{"compound": "amorphous In-Ga-Zn oxide (In:Ga:Zn = 1:1:4)", "system": "O atom (bonded to 1 Ga and 2 Zn; 2.86 Å from the defect) at interstitial H (charge -1; as H on metal; nearest metals Zn at 1.6 Å, Zn at 1.9 Å, Zn at 2.6 Å, Zn at 2.8 Å and Zn at 2.9 Å)", "method": "HSE06 on r²SCAN geometries", "remark": "such values missed their lab check; a learned potential made the glass; usually not the lowest form at this charge; includes a lasting rearrangement of the glass", "quadrupole coupling C_Q of ¹⁷O [MHz]": -4.72}
{"compound": "first transition state in the aqueous cleavage of the Si-C bond of Si(OH)3-CH2SiH3 (a cluster model of SiC or SiCO) by OH⁻ with N(CH3)4⁺", "system": "3 further explicit waters, etchant at 1 mol/L, its parts already together, associative path; at this point: Si-O forms", "method": "B3LYP-D4/C-PCM", "Si-C distance (bond to the leaving group) [Å]": 1.873, "magnitude of the imaginary frequency [cm-1]": 188, "Si-O distance (forming bond) [Å]": 2.352, "angle between the forming bond and the bond to the leaving group [degrees]": 85}